triclinic Ga1 Sr3 Zn3 (P-1, No. 2), (110) surface, 8.4 Å film
functional: rev-vdW-DF2
remark: doubtful: it includes the strain energy of another functional's geometry
specific surface energy: 0.76 J/m²

tetragonal Ir9 Sc2 Zr1 (P4/mmm, No. 123), neutral Ir vacancy (VIr) (site 3 of 4), 24-atom cell
functional: r²SCAN+D3(BJ)+SOC
density of electronic states g(E) within roughly 0.4 eV on either side of the Fermi level: 0.850 states/eV per atom

CaZn2AlSi (Imm2), (100) surface, 12.0 Å film
functional: HSE06
E_vac − E_F: 3.97 eV

monoclinic Mg1 O2 V1 (C2/m, No. 12), neutral vanadium vacancy (Vac_V), 32-atom cell, from the pure elements
functional: r²SCAN+D3(BJ)-ATM
E_f: 0.53 eV

CaGe2O5 (P-1)
functional: G0W0+BSE
R at 589 nm: 9.201 %
index of refraction at 589 nm: 1.871

Ca3 Se4 Sn1, slab cut parallel to the (110) plane, about 12 Å thick ({100} on the underlying cubic axes)
functional: HSE06
theoretical minimum direct band gap: 1.776 eV

NaCl-type ScS, Mn substituting for Sc (MnSc), 1 in 16
functional: HSE12s
net spin magnetic moment per cell: 6.363 μ_B
maximum site-projected spin moment: 4.566 μ_B

trigonal Ce1 Cl6 Cs2 (P-3m1, No. 164), (0001) surface, 18.0 Å film
functional: N12-SX
theoretical minimum direct band gap: 3.990 eV

tetragonal Ni1 Ta1 Ti2 (P4/mmm, No. 123), (110) surface, 8.4 Å film
functional: SOGGA
E_vac − E_F: 4.26 eV

HgZnS2 (R3m)
functional: SevenNet-0 (machine-learned potential)
cell volume per atom: 23.5 Å3/atom

CaZn (R-3m)
functional: r²SCAN
density of electronic states g(E) within roughly 0.2 eV on either side of the Fermi level: 0.714 states/eV per atom
Fermi velocity averaged over the Fermi surface: 5.247 10⁵ m/s

Au12CuIn3 (P4/mmm)
functional: r²SCAN+rVV10
density of electronic states g(E) within roughly 0.4 eV on either side of the Fermi level: 0.305 states/eV per atom

monoclinic B1 C2 Cs1 F8 (P21/m, No. 11)
functional: CAM-B3LYP
theoretical largest eigenvalue gap in the neighborhood of the Fermi level: 11.72 eV
theoretical HOMO-LUMO energy gap ΔE_HL: 11.72 eV

orthorhombic Ga8 Rh1 Sc2 (Cmmm, No. 65), Y substituting for Sc (YSc), 1 in 6
functional: r²SCAN+SOC
remark: doubtful: it includes the strain energy of another functional's geometry
substitutional energy: -0.09 eV

tetragonal Ga1 Hf2 Ni2 (P4/mbm, No. 127), (100) surface, 10.3 Å film
functional: HSE06
remark: doubtful: it includes the strain energy of another functional's geometry
specific surface energy: 2.26 J/m²

Heusler NbRu2Al, Ag substituting for Al (AgAl), 12.5% Ag
functional: PBEsol
density of electronic states g(E) within roughly 0.4 eV on either side of the Fermi level: 0.386 states/eV per atom

tetragonal Al3 Cu1 Ga4 La2 (P-4m2, No. 115), neutral Al vacancy (VAl) (5-fold site), 30-atom cell
functional: r²SCAN
remark: doubtful: the average over energy may be far from the value at the Fermi level itself, and can even change the other way
density of electronic states g(E) within roughly 0.4 eV on either side of the Fermi level: 0.287 states/eV per atom

hexagonal Ag3 Al2 Sc1 (P63/mmc, No. 194), neutral interstitial C (C_i), 36-atom cell
functional: PBEsol
density of electronic states g(E) within roughly 0.4 eV on either side of the Fermi level: 0.378 states/eV per atom

SrPSe3 (P21/c), Bi substituting for Se (site 2 of 3), 1 in 24
functional: HSE06
substitutional energy: 2.36 eV

In6ReO12 (R-3), neutral H interstitial, 38-atom cell, from the pure elements
functional: HSE06
remark: doubtful: it includes the strain energy of another functional's geometry
E_f: -0.52 eV

monoclinic Co7 Nb2 Ru1 Ta2 (C2/m, No. 12), Zn substituting for Co (ZnCo) (site 3 of 4), 1 in 21
functional: MACE-MPA-0 (machine-learned potential)
substitutional energy: 0.31 eV

tetragonal Ag1 Cu1 In2 Te4 (I-42m, No. 121), (100) surface, 15.8 Å film
functional: r²SCAN
specific surface energy: 0.68 J/m²

Ag4Cu5 (P-1), (001) surface, 11.6 Å film
functional: HSE06
density of electronic states g(E) within roughly 0.2 eV on either side of the Fermi level: 0.238 states/eV per atom

Hf2GaN (R3m), (11-20) surface, 6.3 Å film
functional: PBEsol
density of electronic states g(E) within roughly 0.2 eV on either side of the Fermi level: 0.596 states/eV per atom